DFT results

| formula | symmetry | case | functional | remark | result |
|---|---|---|---|---|---|
| monoclinic HfO2 | - | F in an interstitial position neighboring an Al-on-Hf substitution, charge -1, spin 1/2, about C1 symmetry, nucleus: O with 1 O at 2.07 Å and 3 Hf at 2.08 to 2.16 Å, 2.07 Å from the atom with the most spin | PBEsol on HSE06 geometries | this charge is never the stable one | ¹⁷O isotropic hyperfine coupling constant -34.7 MHz; anisotropic ¹⁷O hyperfine coupling constant b (A∥ = a + 2b) -57.8 MHz; ¹⁷O quadrupolar coupling constant CQ -3.96 MHz; spin density integrated over the atom's Voronoi cell 0.358 electrons |
| α-quartz SiO2 | #154 | O self-interstitial neighboring a Zr-on-Si substitution, charge +2, spin 1, about C1 symmetry, nucleus: O with 2 Si at 1.57 to 1.65 Å, 3.31 Å from the atom with the most spin | PBEsol on HSE06 geometries | - | ¹⁷O isotropic hyperfine coupling constant -3.74 MHz; anisotropic ¹⁷O hyperfine coupling constant b (A∥ = a + 2b) -1.81 MHz; ¹⁷O quadrupolar coupling constant CQ -4.88 MHz; spin density integrated over the atom's Voronoi cell 0.020 electrons |
| alpha-Al2O3 | R-3c | Si on Al's site next to interstitial H, charge +1, spin 1/2, about C1 symmetry, nucleus: O with 4 Al at 1.85 to 2.00 Å and 1 H at 2.03 Å, 2.03 Å from the atom with the most spin | HSE06 | this charge is never the stable one | ¹⁷O isotropic hyperfine coupling constant -41.0 MHz; anisotropic ¹⁷O hyperfine coupling constant b (A∥ = a + 2b) -9.96 MHz; ¹⁷O quadrupolar coupling constant CQ 2.26 MHz; asymmetry of the EFG tensor 0.52; spin density integrated over the atom's Voronoi cell 0.054 electrons; net s-electron spin within the atom's projector augmented-wave sphere 0.005 electrons |
| bixbyite In2O3 | - | Li-on-In substitution, charge -1, spin 1/2, on the In site with 6 O at a mean 2.19 Å, about C1 symmetry, nucleus: O with 4 In at 2.16 to 2.28 Å, 2.64 Å from the atom with the most spin | r²SCAN on HSE06 geometries | this charge is never the stable one; in a test radical the isotropic part was over 25% off the all-electron value | ¹⁷O isotropic hyperfine coupling constant -18.7 MHz; anisotropic ¹⁷O hyperfine coupling constant b (A∥ = a + 2b) -19.4 MHz |